Q: What does r2SCAN+rVV10 give for Sr2IrC [Immm]?
A: The unsigned quadrupole coupling constant (QCC) of Ir is 1766 MHz and the highest pure quadrupole resonance frequency of iridium is 883 MHz.

Q: What does r2SCAN with HSE06 band edges give for V2H on BAs(001) (remark: this method failed its lab check)?
A: The barrier height ΦBn is 0.97 eV and the barrier height ΦBp is 0.79 eV.

Task: estimate the r2SCAN result for LaCu7O12 [Im-3] (at 300 K).
Answer: frequency at 50% cumulative lattice thermal conductivity for 100 nm grains 106 cm⁻¹ and frequency at 90% cumulative lattice thermal conductivity for 100 nm grains 248 cm⁻¹

Q: What does r2SCAN give for Zr3Co2Au3 [P-62m]?
A: The electric field gradient Vzz at Au is 32.6 ×10²¹ V/m², the EFG asymmetry (Au) is 0.23, the unsigned quadrupole coupling constant (QCC) of Au is 431 MHz and the highest pure quadrupole resonance frequency of gold is 217 MHz.

Task: estimate the HSE06 result for the O(1s) photoemission peak of hexagonal ZrO.
Answer: core-level binding energy referenced to the Fermi level 531.11 eV

Task: estimate the r2SCAN result for AgGa(SeO4)2 [C2/m] (at 300 K).
Answer: frequency at 50% cumulative lattice thermal conductivity for 100 nm grains 104 cm⁻¹

Q: What does r2SCAN give for Nb2PtGa [P4/mmm]?
A: The electric field gradient Vzz at Pt is -22.4 ×10²¹ V/m² and the EFG asymmetry (Pt) is 0.00.

Q: What does r2SCAN give for 193Ir Mössbauer spectroscopy of Rb2Sr2IrO6 [C2/m]?
A: The quadrupole splitting (QS) at the Ir site is 0.18 mm/s, the electric field gradient Vzz at Ir is 1.17 ×10²¹ V/m² and the EFG asymmetry (Ir) is 0.20.

Task: estimate the r2SCAN result for Ca2Ag3AuGa4 [P-4m2].
Answer: unsigned quadrupole coupling constant (QCC) of Au 25.8 MHz and highest pure quadrupole resonance frequency of gold 12.9 MHz

Q: What does r2SCAN+rVV10 with HSE06 band edges give for S on F's site in Sn3F8 [P21/c] (site 4e at 0.31 0.04 0.14)?
A: The charge-state transition level (3+/2+) referenced to the VBM is 0.39 eV.

Q: What does r2SCAN+U give for Mn2FeWO6 [P1]?
A: The rms vibrational amplitude of Mn in the a direction at 298 K is 0.081 angstrom, the √⟨u_b²⟩ of Mn at 298 K is 0.083 angstrom, the root-mean-square displacement of manganese along the c axis at 298 K is 0.097 angstrom, the rms vibrational amplitude of Fe in the a direction at 298 K is 0.073 angstrom, the √⟨u_b²⟩ of Fe at 298 K is 0.076 angstrom and the root-mean-square displacement of iron along the c axis at 298 K is 0.085 angstrom.

Q: What does r2SCAN + spin-orbit coupling give for ZnMnTeSe [R3m]?
A: The orbital moment μL of Mn for b-axis magnetisation is 0.018 μB and the orbital moment μL of Mn for spins parallel to [1 0.50 0.10] is 0.016 μB.

Task: estimate the r2SCAN + spin-orbit coupling result for ScFeCoB2 [I-4m2].
Answer: magnetic anisotropy energy density 0.83 MJ/m³, MCA energy 0.13 meV per magnetic atom, anisotropy field 3.5 T, magnetic hardness parameter κ 1.69 and BH_max limit 72 kJ/m³

Q: What does r2SCAN+rVV10 with HSE06 band edges give for a native tellurium interstitial in Cd5TeS4 [I-4m2]?
A: The zero-phonon line energy E_ZPL for capture of an electron by the defect with charge +2 is 0.85 eV.

Task: estimate the r2SCAN + spin-orbit coupling result for GdGaF6 [R-3].
Answer: orbital magnetic moment of gadolinium with spins along c 0.015 μB and mL(Gd) with spins along the a direction 0.016 μB

Task: estimate the r2SCAN result for 193Ir Mössbauer spectroscopy of Sc2ZrIr [Cmcm].
Answer: quadrupole splitting (QS) at the Ir site 4.88 mm/s, electric field gradient Vzz at Ir 31.6 ×10²¹ V/m² and EFG asymmetry (Ir) 0.06